Calculations on HfZrGe2O8 in Amm2 with PBEsol yield a mean electron effective mass of 0.25 m_e.
With PBEsol, we obtain for rutile (titanium(IV) oxide) (remark: doubtful) a mean electron effective mass of 0.81 m_e. Experiment gives TiO2 (anatase, I41/amd) an electron mass of 1 m_e (approximate).
With vdW-DF-cx, we obtain for ordered Sn<sub>0.75</sub>Si<sub>0.25</sub>O<sub>2</sub> in R-3, #148 (+2% uniaxial strain along [11-20]) a mean electron effective mass of 0.13 m_e.
Calculations on SnSi9 in I-4m2 with GFN1-xTB (tight binding) (remark: doubtful) yield a mean electron effective mass of 0.45 m_e.